According to RPBE ΔSCF on r2SCAN+rVV10 geometries, a C atom (bonded to 3 H and Si; C-Si 1.89 Å) of intact adsorbed SiMe3(NEt2) on Ru(0001), with a quarter layer of O in hcp hollows (2×2) (coverage 0.99 per nm²) (remark: not checked against measurements) has a core-level C 1s binding-energy shift (relative to C bonded to 3 H and Si in gaseous SiMe3(NEt2), after adding the adsorbate-free surface's work function) of -0.97 eV.